r2SCAN+rVV10 predicts that Ni_Pt in orthorhombic Ir2Pt (Cmcm, #63) (sublattice concentration 1/12) (remark: doubtful: it includes the strain energy of another functional's geometry) has a substitutional energy of -0.08 eV.
r²SCAN predicts that V substituting for Cu (site 2 of 2) in Cu2ZnGeTe4 (I-4) (1 in 8) has a substitutional energy of 0.56 eV.
HSE gives the (100) surface of Cd5Se2Te3 (Imm2) (9.0 Å film) a valence band maximum below the vacuum level of 5.96 eV.
GGA-PBEsol gives monoclinic MgBe2S3(010) surface (Cc, #9) (film thickness 16.4 Å) a specific surface energy of 0.65 J m-2.
GGA-PBEsol predicts that a neutral O interstitial in Mg2ZnIn8 (P4/mmm) (33-atom cell) has a maximum displacement of a host atom from its unrelaxed position of 0.665 Å.
r²SCAN gives orthorhombic Y2GaSi2 (Immm, #71) an average volume per atom of 20.5 Å3/atom.
rev-vdW-DF2 predicts that tetragonal BaCuSe2(001) surface (P4/nmm, #129) (film thickness 9.4 Å) (remark: doubtful: it includes the strain energy of another functional's geometry) has a specific surface energy of 0.37 J m-2.
GGA-PBEsol predicts that rhombohedral RbAu3Si (R3m, #160) has a cell parameter a of 6.783 Å, a unit-cell edge length c of 8.542 Å, a crystallographic density Dx of 10.31 g/cm3, a nearest-neighbor distance averaged over all atoms of 2.618 Å and a shortest interatomic distance of 2.420 Å.
DFT-LDA predicts that orthorhombic Ti3Ir2PdZnIn2 (Amm2, #38) has a density of electronic states g(E) within roughly 0.4 eV on either side of the Fermi level of 0.657 states/eV per atom.
GGA-PBEsol gives tetragonal Pd4Ag5(001) surface (I4/mmm, #139) (film thickness 7.9 Å) a work function of 4.85 eV.
evGW0@PBEsol predicts that K4BiSb3S4Se4 (Cm) has a calculated bandgap energy of 1.47 eV.
HSE gives orthorhombic Pt3Ni2Al(010) surface (Cmmm, #65) (film thickness 5.8 Å) (remark: doubtful: the cells may be in different spin or electronic states, so their differences needn't come from the stated change) a net magnetic moment μ of 0.48 μB/atom.
GGA-PBEsol predicts that a (100)-cut slab of Na3H2I (film thickness ~9 Å, plane indexed on the ordered lattice, Ag replacing the outermost Na atoms) has a valence band maximum below the vacuum level of 5.37 eV.
rVV10 gives orthorhombic NbMo2ReS8 (Pmm2, #25) a density of electronic states g(E) within roughly 0.4 eV on either side of the Fermi level of 0.435 states/eV per atom.
TASK predicts that the (100) surface of Fr2AsOF5 (I4mm) (12.7 Å film) has a valence band maximum below the vacuum level of 5.82 eV.
HSE predicts that trigonal CsNa2Bi(0001) surface (P-3m1, #164) (film thickness 11.4 Å) has a valence band maximum below the vacuum level of 1.58 eV.
PET-MAD-S 1.6 (machine-learned potential) predicts that orthorhombic Zr4Ti4Zn4Ga3Si (I222, #23) has a bulk elastic modulus of 109 GPa.
MACE-MPA-0+D3(BJ) (machine-learned potential) predicts that tetragonal LiCaAs (P4/nmm, #129) has an average volume per atom of 19.9 Å3/atom.
r2SCAN+SOC predicts that Sc_Y in monoclinic LaY2Ir7Cu2 (C2/m, #12) (sublattice concentration 1/6) has a density of electronic states g(E) within roughly 0.4 eV on either side of the Fermi level of 0.693 states/eV per atom.
vdW-DF3-opt2 gives orthorhombic Ta5Pt3 (Cmmm, #65) a density of electronic states g(E) within roughly 0.4 eV on either side of the Fermi level of 0.776 states/eV per atom.
DFT-LDA predicts that tetragonal Cs2TiBr5I(100) surface (I4mm, #107) (film thickness 15.3 Å) has a calculated minimum vertical band gap of 1.215 eV.
r2SCAN+SOC predicts that W_Co in cubic V3Co (Pm-3n, #223) (sublattice concentration 1/8) has a density of electronic states g(E) within roughly 0.4 eV on either side of the Fermi level of 0.876 states/eV per atom.
r²SCAN predicts that N_O (next to 1 P) in tetragonal Y2VPO8 (I-4m2, #119) (sublattice concentration 1/24) has a calculated width of the largest electronic gap close to EF of 1.356 eV and a calculated E_LUMO − E_HOMO of 1.356 eV.
GGA-PBEsol gives Pd_Ru (next to 1 Hf and 7 Sc) in trigonal Sc2HfRu3 (P-3m1, #164) (sublattice concentration 1/18) a density of electronic states g(E) within roughly 0.4 eV on either side of the Fermi level of 0.595 states/eV per atom.
HISS+SOC predicts that the (11-20) surface plane of trigonal platinum monoboride (PtB) (P-3m1, #164) (film thickness 7.7 Å) (remark: doubtful: it includes the strain energy of another functional's geometry) has a specific surface energy of 2.11 J m-2.
HSE gives trigonal RbLiSnF6(11-20) surface (P312, #149) (film thickness 8.1 Å) a calculated minimum vertical band gap of 4.594 eV.
HSE gives rhombohedral MgLa2VO6(11-20) surface (R-3, #148) (film thickness 11.1 Å) a net magnetic moment μ of 0.10 μB/atom.
BEEF-vdW predicts that monoclinic Cd3Zn2Te5(010) surface (Cm, #8) (film thickness 8.9 Å) has a valence band maximum below the vacuum level of 5.50 eV.
HSE predicts that triclinic Zr2Sc16As6P9S3 (P1, #1) (far configuration) has a density of electronic states g(E) within roughly 0.4 eV on either side of the Fermi level of 0.223 states/eV per atom.
PET-OMAD-S (machine-learned potential) gives the (101) surface of scheelite-type CaMoO4 (I41/a) (9.5 Å film) a specific surface energy of 0.58 J m-2.
rev-vdW-DF2 predicts that monoclinic Ca2Pt2Sn (C2/m, #12) has a density of electronic states g(E) within roughly 0.4 eV on either side of the Fermi level of 0.469 states/eV per atom.
r²SCAN gives V_Cd^{×} in orthorhombic MgCdZnSe3 (Imm2, #44) (30-site supercell) a net magnetic moment of the simulation cell (spin only) of 2 μ_B and a largest atomic spin magnetic moment of 0.221 μ_B.